Calculated properties

formula	symmetry	system	theory	remark	result
Zr5Si3B	P6_3/mcm	-	DFT-r2SCAN	-	G 101 GPa; Young's modulus (Y) 244 GPa
A15 Nb3Bi	-	-	DFT-r2SCAN	-	volume per atom 19.2 Å3/atom
SnSe	R3m	-	DFT-HSE06	-	net spin moment 0.00 μB/atom
Cs4Zn7Sn6Sb10	R3c	temperature: 300	Boltzmann equation in r2SCAN	-	avg. lattice thermal conductivity (LTC) at 300 K with the r2SCAN meta-GGA 1.21 W/mK; minimum principal component of κ_ph(300 K) from the BTE at the r²SCAN level 1.20 W/mK; κ_L,max/κ_L,min at 300 K (r2SCAN, BTE) 1.04; mean phonon Γ/ω at 300 K (r2SCAN BTE) 1.20 %; fraction of the phonon thermal conductivity carried by interband tunneling at 300 K (r2SCAN BTE) 10.00 %
La3RhAu5In3	P3m1	-	DFT-r2SCAN	-	intermediate principal plasma energy normalized to the largest 1; integrated solar absorptance A_sol of an optically flat surface 36 %; T_vis (daylight, 10 nm thick film) 44 %; quasi-static Q_LSPR (−ε_1/ε_2) at 633 nm 0.76; reflectance at 633 nm 63 %; ΔR between polarizations at 633 nm 15 points
Gd2O2Te	I4/mmm	temperature: 300	Boltzmann equation in r2SCAN	without scattering by spins	avg. lattice thermal conductivity (LTC) at 300 K with the r2SCAN meta-GGA 4.9 W/mK; minimum principal component of κ_ph(300 K) from the BTE at the r²SCAN level 1.97 W/mK; κ_L,max/κ_L,min at 300 K (r2SCAN, BTE) 3.25
Fe8Co3Au	P4/mmm	-	DFT-r2SCAN	-	ΔE_f -0.08 eV/atom
Mg2TaN2	P6_3/mmc	-	r2SCAN+rVV10	-	calculated VBM–CBM gap 0.00 eV
CrMoF6	R-3	-	r2SCAN+U	-	ΔE_f -2.92 eV/atom
AuGaO2	R-3m	-	DFT-HSE06	-	calculated VBM–CBM gap 1.05 eV
ThTeS	R3m	-	HSE06+D3	-	calculated VBM–CBM gap 2.18 eV
AlSe	P6_3/mmc	-	HSE06+D3	-	calculated E_g^dir 3.05 eV; calculated E_gap with SO coupling 1.60 eV; crystal density 3.69 g cm⁻³; energy above the lowest-energy combination of other phases 40 meV per atom